DFT results

As23Se2S24Br23 (P1, no. 1)
functional: HSE06+D3
calculated band gap including spin-orbit coupling: 1.78 eV
theoretical density: 4.21 g/cm³
E_compound − E_competing phases: 24 meV atom⁻¹

Nb12Ta4C15 (P3m1, no. 156)
functional: r2SCAN
magnetic moment: 0.00 μB/atom

BiCu2SbS4 (P3m1), (01-14) surface
functional: r²SCAN+D4
surface formation energy: 0.43 J/m2

Ru2VY (P4/mmm, no. 123)
functional: r2SCAN
formation energy: -0.26 eV/atom

Rb3Mg2ZnAs3 (Pmmn)
functional: HSE06+D3
formation energy: -0.73 eV/atom

WO3 (P6mm, no. 183)
functional: r²SCAN+U
theoretical density: 6.34 g/cm³
E_compound − E_competing phases: 18 meV atom⁻¹
experiment: WO3 (monoclinic, P21/c): density = 7.2 g/cm³

Te2Se (P6_3mc, no. 186)
functional: r²SCAN+rVV10
magnetic moment: 0.00 μB/atom

La3NTe3(010) surface (Pnma, no. 62)
functional: r²SCAN+rVV10
VBM depth below vacuum: 4.88 eV

NiCs2Te3 (P2_1/m, no. 11)
functional: r²SCAN+rVV10
incompressibility: 19 GPa

V2O5 (C2/m, no. 12)
functional: r²SCAN+U
formation energy: -2.29 eV/atom
experiment: V2O5 (Pmmn): formation enthalpy = -373 kcal/mol (298 K)

In3Bi2O4F7 (P2/c, no. 13)
functional: r²SCAN+rVV10
magnetic moment: 0.00 μB/atom

Ca3HfSnO7 (Cc), (001) surface
functional: r2SCAN
surface formation energy: 1.38 J/m2